Task: estimate the AM05 result for In substituting for Cd in Ba2CdH6 in I4/mmm (1 in 5) (remark: doubtful: it includes the strain energy of another functional's geometry).
Answer: energy of substitution 0.93 eV

Task: estimate the PET-MAD-S 1.6 (machine-learned potential) result for Al2Ga3N3P2 in R3m.
Answer: V/N 14.3 Å^3/atom